With r²SCAN, we obtain for Ca2 Pt2 Y1 (R-3) a net spin moment of 0.00 Bohr magnetons per atom.
Calculations on Pt3 Sn1 (P6_3/mmc) with r²SCAN yield a net spin moment of 0.00 Bohr magnetons per atom.
Calculations on Al1 Ge2 Hf3 La1 O18 Sr5 (C2) with r²SCAN yield a net spin moment of 0.00 Bohr magnetons per atom.
Calculations on C1 O1 Ti2 (P4/mmm) with r²SCAN yield a net spin moment of 0.00 Bohr magnetons per atom.
Calculations on Eu1 Ga1 Ge1 Rh1 (Pnma) with r²SCAN (remark: the magnetic order is undecided) yield a net spin moment of 0.00 Bohr magnetons per atom.
With r²SCAN, we obtain for B6 N6 Zn1 (P-62m) a net spin moment of 0.00 Bohr magnetons per atom.
With r²SCAN+rVV10, we obtain for Ca3SiO4(O2) (C2/c) a net spin moment of 0.00 Bohr magnetons per atom.
With r²SCANh, we obtain for Bi2 O48 Sn17 Ti5 (P1) a net spin moment of 0.00 Bohr magnetons per atom.
Calculations on Ba10Bi4O3 (I4/mmm) with r²SCAN+rVV10 yield a net spin moment of 0.00 Bohr magnetons per atom.
With r²SCAN, we obtain for Ni1 Pt2 Sn6 (I4/mmm) a net spin moment of 0.00 Bohr magnetons per atom.
Calculations on PtGaGe (P3m1) with r²SCAN yield a net spin moment of 0.00 Bohr magnetons per atom.
With HSE06, we obtain for Cu9 Mn1 Rb1 S13 Sb4 Zn1 (C2) (remark: the magnetic order is undecided) a net spin moment of 0.17 Bohr magnetons per atom.
Calculations on Cu1 Zn3 Zr5 (I4mm) with r²SCAN yield a net spin moment of 0.00 Bohr magnetons per atom.
With r²SCAN+rVV10, we obtain for Mo1 S2 Tl1 (P6_3/mmc) a net spin moment of 0.00 Bohr magnetons per atom.
With r²SCAN, we obtain for Ba3 Ge2 Se1 Si2 (Pnma) a net spin moment of 0.00 Bohr magnetons per atom.
With r²SCAN+rVV10, we obtain for ZrMoN (P4/nmm) a net spin moment of 0.00 Bohr magnetons per atom.
Calculations on hcp Cd (P6_3/mmc) with r²SCAN yield a net spin moment of 0.00 Bohr magnetons per atom.
Calculations on La2 N1 Te1 (P4/nmm) with r²SCAN yield a net spin moment of 0.00 Bohr magnetons per atom.
With PBEsol, we obtain for Cu1 Ni2 Si1 (I4/mmm) a net spin moment of 0.00 Bohr magnetons per atom.
With r²SCAN, we obtain for MoAlSi (C2) a net spin moment of 0.00 Bohr magnetons per atom.
With r²SCAN, we obtain for B6 Cd4 In1 Ti4 (P3m1) a net spin moment of 0.00 Bohr magnetons per atom.
Calculations on K4 Mo2 O12 Tl1 V1 (P-1) with r²SCAN yield a net spin moment of 0.00 Bohr magnetons per atom.
Calculations on As4 Si27 (I-43m) with r²SCAN yield a net spin moment of 0.00 Bohr magnetons per atom.
Calculations on Ba4 Cs2 Cu1 Ge4 Si25 Zn4 (I-4) with r²SCAN yield a net spin moment of 0.00 Bohr magnetons per atom.
Calculations on Ba1 Ge1 Zn1 (P6_3/mmc) with r²SCAN yield a net spin moment of 0.00 Bohr magnetons per atom.
With r²SCAN, we obtain for hexagonal Mn2P (remark: the magnetic order is undecided) a net spin moment of 1.37 Bohr magnetons per atom.
With r²SCAN, we obtain for C3 Nd4 O4 (P-1) (remark: 4f moments left out) a net spin moment of 0.00 Bohr magnetons per atom.
With r²SCAN, we obtain for Hf5 Ni21 Pt5 Te10 (I4) a net spin moment of 0.00 Bohr magnetons per atom.
Calculations on β-Mn-type Mo3Al2C with PBEsol yield a net spin moment of 0.00 Bohr magnetons per atom.
With r²SCAN+rVV10, we obtain for In2As3P3 (R3m) a net spin moment of 0.00 Bohr magnetons per atom.
With rev-vdW-DF2, we obtain for Pa1 S4 Sc1 (C2/m) a net spin moment of 0.00 Bohr magnetons per atom.
With r²SCAN, we obtain for Re2 Si2 Ti1 (I4/mmm) a net spin moment of 0.00 Bohr magnetons per atom.